Computed values

r2SCAN predicts that vanadium (V, which isn't a vacancy) on Mg's site in MgO [Fm-3m] (charge +3, atom: Mg with 6 O at 2.04 to 2.16 Å, 3.0 Å from the defect) has a net Bader charge on Mg in the ground state of 1.67 e and a Bader charge difference Δq of Mg (defective minus pristine crystal) of 0.00 e.